First-principles data

When Sc2Nb2BiAs in Cmcm is calculated with r²SCAN-L (remark: doubtful: it includes the strain energy of another functional's geometry), the energy of mixing from ScNbBi and ScNbAs in the I4/mmm structure is 58.56 meV/atom.